crystal; system; method; remark; result
Ti–O glass (33.3 at.% Ti and 66.7 at.% O); Au in an interstitial position (Auᵢ); hybrid DFT (HSE06); "this method failed its lab check; a learned potential made the glass"; "std. dev. of the +3/+2 charge transition level (above VBM, over sites) 0.26 eV; std. dev. of the +2/+1 charge transition level (above VBM, over sites) 0.41 eV; std. dev. of the +3/+1 charge transition level (above VBM, over sites) 0.30 eV"
La–O glass (40 at.% La and 60 at.% O); La-site As (AsLa); hybrid DFT (HSE06); "this method failed its lab check; a learned potential made the glass"; "std. dev. of the +2/+1 charge transition level (above VBM, over sites) 0.12 eV; std. dev. of the +1/0 charge transition level (above VBM, over sites) 0.33 eV; std. dev. of the 0/-1 charge transition level (above VBM, over sites) 0.14 eV; std. dev. of the +2/0 charge transition level (above VBM, over sites) 0.15 eV"